Calculated properties

When V₂OF₅ [C2] (ε_biax = -3.6% in the (001) plane) is calculated with DFT-PBEsol, the net magnetization is 0.38 μB per atom.